Simulation summary

formula & symmetry & theory & calculated bandgap energy [eV] \\
\hline
NH4NaLi2Lu3Be2F17 & R3, rhombohedral & an optimally tuned hybrid with spin-orbit coupling & 12.0 \\